| crystal | space group | method | result |
|---|---|---|---|
| ZrSnGe2O7 | C2 | r2SCAN | electron effective mass at 3° from c* 1.4 m_e; effective mass of electrons at an angle of 3° to the crystallographic a axis 2.0 m_e; electron mass parallel to the b-axis 3.2 m_e |
| K3ScNp2O9 | P-3m1 | r2SCAN | effective mass of conduction electrons within the a–b plane 3.6 m_e; electron effective mass m_e* along the c direction 12 m_e |
| KErMo₂O₈ | Pbcn, no. 60 | r2SCAN | electron effective mass m_e* along the c direction 2.7 m_e; effective mass of electrons along the crystallographic a axis 3.7 m_e; electron mass parallel to the b-axis 22 m_e |
| Zn₂BeWN₄ | Pmn2₁, no. 31 | r2SCAN | electron mass parallel to the b-axis 1.3 m_e; electron effective mass m_e* along the c direction 2.7 m_e; effective mass of electrons along the crystallographic a axis 3.5 m_e |